Simulation summary

Compound  Case  Functional  Remark  Result
gas-phase reaction CoHF → Co + HF  -  PBE0-D3(BJ)  not checked against measurements  heat of reaction at 298 K (ΔH, negative if exothermic) 156.6 kJ/mol; entropy of reaction at 298 K and 1 bar 110 J/(mol K)
4H-SiC(0001) with bilayer-height steps and H termination away from the reaction site  reaction Al(CH3)3(g) → Al(CH3)2* + CH3* (dissociative adsorption) at two neighbouring atoms of a step's edge (bare C and bare C), slab model with a 2.62 nm² lateral cell  transition-state theory on r2SCAN+rVV10  this method missed its lab check on barriers; a barrierless path may exist; a lower path may exist; a spin crossing wasn't calculated; its electronic state is in doubt  lg(k/s⁻¹), adsorbed state → TS, at 1100 °C 8.0; lg(k/s⁻¹), adsorbed state → TS, at 1350 °C 8.7; lg(k/s⁻¹), adsorbed state → TS, at 1600 °C 9.1
AlH(CH3)2F on the Al/Ir-terminated (110) surface of IrAl  -  optB88-vdW//rev-vdW-DF2  the same calculation in rev-vdW-DF2 missed its lab check; a bond is so stretched that an adsorbate may be little more than its pieces; some starts fell apart, so it may be short-lived  formation energy relative to Al(s), CH4(g), HF(g) and H2(g) -2.83 eV
reactant complex of the gas-phase silylation Cu(Me-amd) + SiH4 → Cu(SiH3) + HMe-amd  singlet; HMe-amd: N,N'-dimethylacetamidine, Me-amd: N,N'-dimethylacetamidinate  ωB97X-D3(BJ)  -  r(H–N) for the bond made in the reaction 3.30 Å; Mayer bond order of the H–N bond formed in the reaction 0.00
low-density amorphous InGaZnO4 (4.75 g/cm³)  Zn atom (bonded to 5 O; 3.52 Å from the defect) at interstitial H (charge -1; as H on metal; nearest metals Ga at 1.6 Å, Ga at 3.3 Å, Zn at 3.5 Å, Zn at 3.5 Å and Ga at 3.6 Å)  HSE06 on r2SCAN geometries  such values missed their lab check; a learned potential made the glass; usually not the lowest form at this charge; includes a lasting rearrangement of the glass  ⁶⁷Zn NQCC (C_Q) 16.8 MHz
clean TiN(100)  Hf(NO3)4 adsorbed, 1.16 nm² of surface per supercell  r2SCAN+rVV10  not checked against measurements; a lower, reacted state exists; the adsorbed molecule has a nearly broken bond  ΔE_ads for the molecularly adsorbed state (negative = stable) -5.56 eV
CH3CHOH on Mo(110)  -  optB88-vdW//rev-vdW-DF2  the same calculation in rev-vdW-DF2 missed its lab check  E_f [CH4(g)/H2O(g)/H2(g) reference] 0.97 eV
amorphous SiO2 with 4.1 OH per nm²  reaction O-H* + HfCl4 → O-HfCl3* + HCl at a full inhibitor layer of (3-aminopropyl)triethoxysilane (bound by APTES + H* → SiC7H18NO2* + C2H6O; 1.4 per nm²), 1.45 nm² cell, gas at 10 Pa  transition-state theory on optB88-vdW//r2SCAN+rVV10  not checked against measurements; from a constrained structure, not a true saddle; one patch of a glass that a learned potential made; the products lie above the transition state; the slab has a lower form; with estimated vibrations  Arrhenius activation energy of the reaction from the adsorbed state at 250 °C 0.12 eV; lg(k/s⁻¹) for the reaction starting from the adsorbed state, 250 °C 11.9; base-10 logarithm of the reactive sticking coefficient, 250 °C 0.0